Within r²SCAN, N on Si's site with added H near the interface of nitrided SiO2 on 4H-SiC(11-20) (4H-SiC side, 2.3 Å from interface no. 1) (remark: one site in one model; the passivant doesn't stay bonded at the defect; includes a wider rearrangement of the stack; its depth differs with its charge; the same calculation in HSE06 missed its lab check) is found to have a thermodynamic transition level ε(+2/0) relative to the 4H-SiC valence band maximum of 0.59 eV.